Compound; Symmetry; Functional; Mixing energy relative to Cd₂Zn₃S₂Se₃ and Cd₂Zn₃Te₂Se₃ in the R3m structure [meV/atom]
ordered Cd₀.₄Zn₀.₆Te₀.₃S₀.₁Se₀.₆; Pm; N12; 13.62